Simulation summary

According to PBEsol, potassium (K) [Im-3m, No. 229] has a ρ of 0.917 g/cm3. When it is measured, the density is 860 kg/m³, or 0.86 g/cm³ (at STP).
At the PBE level, CdO [Fm-3m] (at 2 GPa) (remark: doubtful) shows an average DOS within approximately ±0.2 eV of the Fermi level of 0.043 states/eV per atom.
At the PBEsol level, L12 Pd$_{3}$Ti (+0.8% uniaxial strain along [001]) shows a product of resistivity and electron mean free path along the c direction of 31.56 10⁻¹⁶ Ω m², an E$_{strained}$ − E$_{unstrained}$ of 0.530 meV/atom and a uniaxial tensile stress (negative in compression) of 1.517 GPa.
At the LDA level, Ag$_{2}$IrPt [P4/mmm, No. 123] shows an average DOS within approximately ±0.2 eV of the Fermi level of 1.191 states/eV per atom, an average Fermi velocity of 3.640 10⁵ m/s and a highest spin magnetic moment among all atomic sites of 0.001 μ_B.